First-principles data

| Compound | Symmetry | Functional | Energy of formation [eV/atom] |
|---|---|---|---|
| BaLa3Al8 | P3m1, #156 | r2SCAN+SOC | -0.43 |